DFT results

When BiIn2Te3 in No. 71 is calculated with r2SCAN+rVV10, the net magnetic moment μ is 0.00 Bohr magnetons per atom.

When La4As3S in No. 166 is calculated with r2SCAN+rVV10, the net magnetic moment μ is 0.00 Bohr magnetons per atom.

When Hg(SH)Cl in P63mc is calculated with r2SCAN+rVV10, the net magnetic moment μ is 0.00 Bohr magnetons per atom.

When Pd3Au2 in P21/m is calculated with r²SCAN (remark: the magnetic order is undecided), the net magnetic moment μ is 0.08 Bohr magnetons per atom.

We ran r²SCAN on K2TeO4 in Cmce and found that its net magnetic moment μ is 0.00 Bohr magnetons per atom.

We ran r2SCAN+rVV10 on PbC2O4 in C2/c and found that its net magnetic moment μ is 0.00 Bohr magnetons per atom.

When NaLi2LaBi2 in No. 164 is calculated with r2SCAN+rVV10, the net magnetic moment μ is 0.00 Bohr magnetons per atom.

We ran r²SCAN on CaRh2P2 in No. 139 and found that its net magnetic moment μ is 0.00 Bohr magnetons per atom.

When AgAlTeS in Cc is calculated with r2SCAN+rVV10, the net magnetic moment μ is 0.00 Bohr magnetons per atom.

When TiSCl in No. 59 is calculated with r2SCAN+rVV10, the net magnetic moment μ is 0.00 Bohr magnetons per atom.

When Tl4TeSe5 in No. 2 is calculated with r2SCAN+rVV10, the net magnetic moment μ is 0.00 Bohr magnetons per atom.

We ran PBEsol on Ta4W in No. 87 and found that its net magnetic moment μ is 0.00 Bohr magnetons per atom.

We ran r²SCAN on AcCu2Zn9 in I41/amd and found that its net magnetic moment μ is 0.00 Bohr magnetons per atom.

We ran r2SCAN+rVV10 on CoGa15Bi8P8 in No. 5 and found that its net magnetic moment μ is 0.06 Bohr magnetons per atom.

When MgSnSb2 in No. 122 is calculated with HSEsol, the net magnetic moment μ is 0.00 Bohr magnetons per atom.

When CaBi4O9 in No. 36 is calculated with r²SCAN, the net magnetic moment μ is 0.00 Bohr magnetons per atom.

When V11Cr4 in No. 136 is calculated with r²SCAN, the net magnetic moment μ is 0.00 Bohr magnetons per atom.

When ytterbium dodecaboride in No. 225 is calculated with r2SCAN+rVV10, the net magnetic moment μ is 0.00 Bohr magnetons per atom.

We ran r²SCAN on Dy5Cd in No. 12 (remark: 4f moments left out; the magnetic order is undecided) and found that its net magnetic moment μ is 0.10 Bohr magnetons per atom.

We ran r2SCAN+rVV10 on pyrochlore Nd2Pt2O7 (remark: 4f moments left out) and found that its net magnetic moment μ is 0.00 Bohr magnetons per atom.

We ran r²SCAN on Pa5Sc3 in No. 123 and found that its net magnetic moment μ is 0.00 Bohr magnetons per atom.

We ran HSE06+D3 on antimony(III) selenide in No. 62 and found that its net magnetic moment μ is 0.00 Bohr magnetons per atom.

When Li4CaMg8 in No. 139 is calculated with r2SCAN+rVV10, the net magnetic moment μ is 0.00 Bohr magnetons per atom.

When AgAl3P2Te2 in No. 115 is calculated with r2SCAN+rVV10, the net magnetic moment μ is 0.00 Bohr magnetons per atom.